Simulation summary

Within DFT (LDA), a neutral Ge vacancy defect in GeAlAsSe (P4/mmm) (32-atom supercell, referenced to the pure elements) (remark: doubtful: it includes the strain energy of another functional's geometry) is found to have a defect formation energy of 0.48 eV. A neutral Hf vacancy defect in a sheet of HfSTe (36-atom supercell, referenced to the pure elements) was studied in SevenNet-0 (machine-learned potential), where its defect formation energy equals 3.45 eV. A neutral P vacancy defect in In2NP (R3m) (28-atom supercell, referenced to the pure elements) was studied in DFT-r2SCAN, where its defect formation energy equals 0.68 eV. Neutral interstitial H in t-selenium (27-atom supercell, referenced to the pure elements) was studied in PBE+D3 (remark: doubtful: it includes the strain energy of another functional's geometry), where its defect formation energy equals 0.99 eV. A neutral native Ta interstitial in ordered Ta0.5Nb0.5C (P-6m2) (32-atom supercell, referenced to the pure elements) was studied in PET-OMAD-S (machine-learned potential), where its defect formation energy equals 3.94 eV. A neutral Ti vacancy defect in ScTiCo4 (F-43m) (24-atom supercell, referenced to the pure elements) was studied in DFT-PBE (remark: doubtful), where its defect formation energy equals 2.27 eV. A neutral S vacancy defect in germanium(IV) sulfide (I-42d) (Ge-rich limit, 24-atom supercell) was studied in DFT-r2SCAN (remark: doubtful: it includes the strain energy of another functional's geometry), where its defect formation energy equals 1.14 eV. Within MACE-MPA-0 (machine-learned potential), neutral interstitial O in ordered Sc0.75Al0.25N (P4/mmm) (32-atom supercell, referenced to the pure elements) is found to have a defect formation energy of -0.59 eV. A neutral Ga vacancy defect in ordered In0.75Ga0.25As (P-43m) (32-atom supercell, referenced to the pure elements) was studied in PBE+D3 (remark: doubtful: it includes the strain energy of another functional's geometry), where its defect formation energy equals 3.41 eV. A neutral Th vacancy defect in ThRu3B2 (P6/mmm) (36-atom supercell, referenced to the pure elements) was studied in r2SCAN+D3(BJ)-ATM (remark: doubtful: it includes the strain energy of another functional's geometry), where its defect formation energy equals 3.40 eV. A neutral O vacancy defect (site 1 of 8) in ordered Hf0.25Zr0.25Ti0.5O2 (Pm) (24-atom supercell, referenced to the pure elements) was studied in MACE-MPA-0 (machine-learned potential) (remark: doubtful), where its defect formation energy equals 6.13 eV. Neutral interstitial B in Hf3ZrCN3 (Pmm2) (32-atom supercell, referenced to the pure elements) was studied in DFT-r2SCAN (remark: doubtful: it includes the strain energy of another functional's geometry), where its defect formation energy equals 4.07 eV.